At the MACE-MPA-0 (machine-learned potential) level, ScInSi2O7 (C2) shows a mean atomic volume of 12.2 Å³ per atom.
At the OFR2 level, ordered V6MoSi0.5Ge0.5 (Fm-3) shows a mean atomic volume of 13.4 Å³ per atom.
At the DFT (PBEsol) level, Na3CrO4 (I-42m) shows a mean atomic volume of 14.7 Å³ per atom.
At the DFT (PBEsol) level, Ba2Au6Tl3In3 (Pm) shows a mean atomic volume of 24.4 Å³ per atom.
According to DFT (r2SCAN), Al4P3N (Pm-3m) has a mean atomic volume of 14.2 Å³ per atom.
At the DFT (PBEsol) level, Cs2CuNbS4 (Fddd) shows a mean atomic volume of 29.8 Å³ per atom.
According to DFT (PBEsol), Cs2Rb2HgBi2 (R-3m) has a mean atomic volume of 53.0 Å³ per atom.
According to MACE-MPA-0 (machine-learned potential), Sr5CaSe6 (P-62m) has a mean atomic volume of 30.7 Å³ per atom.